DFT results

| Formula | Symmetry | Case | Theory | Remark | Result | experiment |
|---|---|---|---|---|---|---|
| Ge₃Si₃N₈ | P6̄, hexagonal | Si_N⁰ (next to 3 Si), 28-atom cell, from the pure elements | MS2 | doubtful: it includes the strain energy of another functional's geometry | formation enthalpy 7.71 eV | - |
| D022 Al₃Nb | I4/mmm, tetragonal | - | PBEsol | - | a-axis length 3.826 Å; c-axis length 8.572 Å; crystal density 4.602 g/cm^3; average nearest-neighbor distance 2.705 Å; shortest interatomic contact 2.705 Å | a = 3.842, c = 8.604 Å (D0_22, polycrystal, about 0.6 at.% Ni dissolved, X-ray diffraction); Al3Nb (DO22, I4/mmm): density 4.5 g/cm³ (approximate) |
| Al₅Cu₃Ru₂ | C2/m, monoclinic | Ge_Al (next to 6 Al, 4 Cu and 4 Ru), 20% Ge | PBE | - | DOS near E_F (about ±0.4 eV) 0.294 states/eV per atom | - |
| GaAlNa₂Si₄O₁₂ | C2, monoclinic | - | MACE-MPA-0 (machine-learned potential) | - | B_0 118 GPa | - |
| SnPb₃SeTe₃ (110) | P4/mmm, tetragonal | 6.4 Å film | PBE | - | VBM depth below vacuum 4.32 eV | - |
| V2Si3C5 | P3m1 | Sb substituting for Si (site 2 of 3), 1 in 12 | PBE | - | ΔE_sub 3.15 eV | - |
| AlGaN₂ (112̄0) | P3m1, trigonal | 9.4 Å film | PET-OMat-S (machine-learned potential) | - | surface energy 1.95 J m⁻² | - |
| IrCoAl4 | P4/mmm | neutral Al vacancy, 24-atom cell, from the pure elements | PBEsol | - | formation enthalpy 2.03 eV | - |
| Ni₂Pd₃VSi₂Ge | Pm, monoclinic | - | PBEsol | - | crystal density 8.581 g/cm^3; average nearest-neighbor distance 2.381 Å; a-axis length 6.158 Å; b lattice parameter 3.477 Å; c-axis length 6.356 Å; conventional-cell β 118.8 ° | - |
| SnGeO₄ | C2, monoclinic | - | r2SCAN+rVV10 | - | calculated band-gap energy 2.98 eV | - |
| Al₃In₂As₄Sb | R3m, rhombohedral | - | PET-MAD-S 1.6 (machine-learned potential) | - | E_f -0.43 eV per atom | - |
| Y2TaNbO8 | C2 | neutral Y vacancy (site 2 of 2), 24-atom cell | PBE | doubtful: the cell isn't fully relaxed | net magnetic moment of the simulation cell (spin only) 1.67 μB; largest local magnetic moment (spin contribution) 0.190 μB | - |
| In₃P₂As (100) | I4/mmm, tetragonal | 7.8 Å film | r2SCAN | doubtful | DOS near E_F (about ±0.2 eV) 0.327 states/eV per atom | - |
| CuCdSe₂ (112̄0) | R3m, rhombohedral | 6.0 Å film | PBEsol | - | surface energy 0.43 J m⁻² | - |
| Y₂O₃ (001) | P4̄2₁c, tetragonal | 11.7 Å film | optB88-vdW | - | VBM depth below vacuum 4.09 eV | - |
| Bi2Te2Se | - | sheet | TPSS | - | electron affinity (EA) 4.62 eV | - |